First-principles data

formula, system, method, remark, result
H3O⁺-mediated Si–O bond hydrolysis in Si(OH)2F–OSi(OH)3 (SiO2 cluster model) in aqueous solution, "associative path, 1 extra explicit water, 1 M etchant", ωB97M-V/SMD//B3LYP-D4, "this method missed its lab check; with so few waters the separated reactants lie too high, so the etchant seems too reactive", IM3 adduct electronic energy (vs. free reactants) 21.4 kJ/mol; E_elec(PC) rel. to isolated reactants -18.2 kJ/mol
H3O⁺-mediated Si–O bond hydrolysis in Si(OSiH3)F2–OSiH3 (SiO2 cluster model) in aqueous solution, "associative attack at 1 molar etchant, with 6 more water molecules included explicitly", ωB97M-V/SMD//B3LYP-D4, "this method missed its lab check; probably too high, as the hydronium must stay beside the bond", IM3 adduct electronic energy (vs. free reactants) -20.6 kJ/mol; electronic energy of the fourth transition structure (breaking of the Si–O bond) measured from the reactants at infinite separation -14.9 kJ/mol; E_elec(PC) rel. to isolated reactants -23.7 kJ/mol
"HF attack on the Si-O bond of Si(OH)2-O in the Si(OH)2O(SiH2O)3 ring, a cluster model of SiO2, in water", "associative attack at 1 molar etchant, with 3 more water molecules included explicitly", ωB97M-V/SMD//B3LYP-D4, this method missed its lab check, IM3 adduct electronic energy (vs. free reactants) -25.6 kJ/mol; electronic energy of the fourth transition structure (breaking of the Si–O bond) measured from the reactants at infinite separation -23.3 kJ/mol
NH3-assisted Si-O hydrolysis step in aqueous etching of SiO2 (modeled by the Si(OSiH3)3-OH cluster), "associative attack at 1 molar etchant, with 3 more water molecules included explicitly", ωB97M-V/SMD//B3LYP-D4, this method missed its lab check; a structure keeps a stray imaginary mode, IM3 adduct electronic energy (vs. free reactants) -19.4 kJ/mol
H2O2-induced Hf–N bond breaking without O–O dissociation at an oxidized hafnium nitride surface in water (cluster model: Hf(OH)3-NHHf(OH)3), "3 added explicit waters, c(etchant) = 1 mol/L, via initial addition of the new group to the metal", ωB97M-V/SMD//B3LYP-D4, "this method missed its lab check; includes the metal's uptake of water; the metal may hold too few waters; forms with a further bridge, which can be much lower, were left out", "E_rel(Int3) vs. separated reactants, bond unbroken, new non-aqua group on the metal -262.4 kJ/mol; electronic energy of the fourth transition structure (breaking of the Hf–N bond) measured from the reactants at infinite separation -192.1 kJ/mol"
aqueous H2O2 oxidizing the Si-Si bond of the silicon model cluster SiF3-SiF3, "1 M etchant, +3 explicit H2O, multi-step oxidation", ωB97M-V/SMD//B3LYP-D4, this method missed its lab check, IM3 adduct electronic energy (vs. free reactants) -79.6 kJ/mol; electronic energy of the fourth transition state relative to the separated reactants (Si-O forms and H transfer) -66.1 kJ/mol; E(adduct INT4) − E(separated reactants) -77.2 kJ/mol; ΔE_TS5 for H transfer vs. separated reactants -63.5 kJ/mol; electronic energy ΔE of intermediate 5 (adduct) with respect to the free reactants -72.1 kJ/mol; electronic energy of the sixth intermediate relative to the separated reactants (adduct) -69.4 kJ/mol
H3PO4-assisted hydrolysis of the Si-O bond of Si(OH)2F-OH in aqueous solution, "associative attack at 1 molar etchant, with 3 more water molecules included explicitly", ωB97M-V/SMD//B3LYP-D4, this method missed its lab check, IM3 adduct electronic energy (vs. free reactants) -40.8 kJ/mol; electronic energy of the fourth transition structure (breaking of the Si–O bond) measured from the reactants at infinite separation -19.1 kJ/mol; E_elec(PC) rel. to isolated reactants -42.2 kJ/mol